Computed values

bare (111)-oriented rhodium surface, surface Rh atom (bonded to 9 Rh, and to I and Ti of the adsorbate; 0.1 Å above the adsorbate-free surface's top heavy atom; one of 3 alike) beside reacted TiI4 (split into I3Ti (on Rh) and I (on Rh)), adsorbate coverage of 1.01 per nm² | PBEsol ΔSCF on r2SCAN+rVV10 geometries (remark: its lab check passed, but had no case like this; other products may be lower) | EB(Rh 3d5/2) (EF = 0, calibrated to one experimental line) 306.94 eV | Rh 3d5/2 CLS relative to the substrate component -0.27 eV